Calculated properties

Q: What does a calculation of effective masses (r2SCAN on HSE06's structure, without spin-orbit coupling) give for trigonal Tl2SrO2 (P-3m1)?
A: The mh* along the lightest direction is 0.90 m_e, the effective hole mass mh* along the direction of largest mass is 2.13 m_e, the VB1–VB2 splitting at the VBM is 0.87 eV, the smallest splitting between the lowest and next conduction bands near the conduction band minimum is 3.06 eV and the minimum splitting between the top two valence bands near the VBM is 0.46 eV.

Q: What does a calculation of effective masses (r2SCAN on HSE06's structure, without spin-orbit coupling) give for KCuO (I4/mmm)?
A: The mh* along the lightest direction is 3.57 m_e, the effective hole mass mh* along the direction of largest mass is 27.51 m_e, the VB1–VB2 splitting at the VBM is 0.54 eV, the smallest splitting between the lowest and next conduction bands near the conduction band minimum is 0.84 eV and the minimum splitting between the top two valence bands near the VBM is 0.20 eV.

Q: What does a calculation of effective masses (r2SCAN on HSE06's structure, without spin-orbit coupling) give for calcite-type GaBO3 (R-3c)?
A: The mh* along the lightest direction is 2.02 m_e, the effective hole mass mh* along the direction of largest mass is 3.71 m_e, the VB1–VB2 splitting at the VBM is 0.26 eV, the min[E_CB2(k) − E_CB1(k)] for k near the CBM (r2SCAN) is 2.24 eV and the minimum splitting between the top two valence bands near the VBM is 0.00 eV.

Q: What does a calculation of effective masses (r2SCAN on HSE06's structure, without spin-orbit coupling) give for rhombohedral LiMgGaTeO6 (R3)?
A: The mh* along the lightest direction is 3.69 m_e, the effective hole mass mh* along the direction of largest mass is 4.05 m_e, the VB1–VB2 splitting at the VBM is 0.22 eV, the min[E_CB2(k) − E_CB1(k)] for k near the CBM (r2SCAN) is 4.80 eV and the minimum splitting between the top two valence bands near the VBM is 0.01 eV.

Task: estimate the a calculation of effective masses (r2SCAN on HSE06's structure, without spin-orbit coupling) result for Rb2CuPdCl5 (P4/mmm).
Answer: mh* along the lightest direction 0.86 m_e, effective hole mass mh* along the direction of largest mass 1.77 m_e, VB1–VB2 splitting at the VBM 0.38 eV, smallest splitting between the lowest and next conduction bands near the conduction band minimum 3.26 eV, minimum splitting between the top two valence bands near the VBM 0.28 eV and r2SCAN max(me*, mh*) over all directions 1.77 m_e

Task: estimate the r2SCAN+rVV10 result for monoclinic Ag2Cd5In4Se12 (P2_1).
Answer: mh* along the lightest direction 1.45 m_e, effective hole mass mh* along the direction of largest mass 2.50 m_e, DOS effective mass md* for holes 2.12 m_e, VB1–VB2 splitting at the VBM 0.02 eV, minimum splitting between the top two valence bands near the VBM 0.00 eV and abs(Ev↑ − Ev↓) 0.00 eV

In the lab, TiO2 (anatase, I41/amd) shows a hole mass of 0.8 m_e (298 K).
Task: estimate the a calculation of effective masses (r2SCAN on HSE06's structure, without spin-orbit coupling) result for rutile TiO2.
Answer: mh* along the lightest direction 1.934 m_e, effective hole mass mh* along the direction of largest mass 2.821 m_e and VB1–VB2 splitting at the VBM 0.46 eV

Q: What does a calculation of effective masses (r2SCAN on HSE06's structure, without spin-orbit coupling) give for rhombohedral BaPbSn2O6 (R3)?
A: The mh* along the lightest direction is 1.48 m_e, the effective hole mass mh* along the direction of largest mass is 4.08 m_e, the VB1–VB2 splitting at the VBM is 0.81 eV, the min[E_CB2(k) − E_CB1(k)] for k near the CBM (r2SCAN) is 1.66 eV and the minimum splitting between the top two valence bands near the VBM is 0.58 eV.

Q: What does a calculation of effective masses (r2SCAN on HSE06's structure, without spin-orbit coupling) give for hexagonal CaCuAs (P6_3/mmc)?
A: The mh* along the lightest direction is 0.14 m_e, the effective hole mass mh* along the direction of largest mass is 0.80 m_e, the VB1–VB2 splitting at the VBM is 0.00 eV, the smallest splitting between the lowest and next conduction bands near the conduction band minimum is 0.00 eV, the minimum splitting between the top two valence bands near the VBM is 0.00 eV and the r2SCAN mean effective mass m* of the heavier carrier type is 0.77 m_e.

Task: estimate the a calculation of effective masses (r2SCAN on HSE06's structure, without spin-orbit coupling) result for rhombohedral InSiS (R-3m).
Answer: mh* along the lightest direction 0.26 m_e, effective hole mass mh* along the direction of largest mass 3.43 m_e, VB1–VB2 splitting at the VBM 0.40 eV, smallest splitting between the lowest and next conduction bands near the conduction band minimum 1.07 eV, minimum splitting between the top two valence bands near the VBM 0.30 eV and energy separation between the CBM and the opposite-spin conduction band edge 0.00 eV

Task: estimate the a calculation of effective masses (r2SCAN on HSE06+D3's structure, without spin-orbit coupling) result for rhombohedral LaSI (R-3m).
Answer: mh* along the lightest direction 0.68 m_e, effective hole mass mh* along the direction of largest mass 1.21 m_e, VB1–VB2 splitting at the VBM 0.65 eV, smallest splitting between the lowest and next conduction bands near the conduction band minimum 0.66 eV and minimum splitting between the top two valence bands near the VBM 0.52 eV

Q: What does a calculation of effective masses (r2SCAN on HSE06's structure, without spin-orbit coupling) give for rhombohedral BaSrBiTaO6 (R3)?
A: The mh* along the lightest direction is 0.62 m_e, the effective hole mass mh* along the direction of largest mass is 0.63 m_e, the VB1–VB2 splitting at the VBM is 1.40 eV, the smallest splitting between the lowest and next conduction bands near the conduction band minimum is 0.53 eV, the minimum splitting between the top two valence bands near the VBM is 1.30 eV and the energy separation between the CBM and the opposite-spin conduction band edge is 0.00 eV.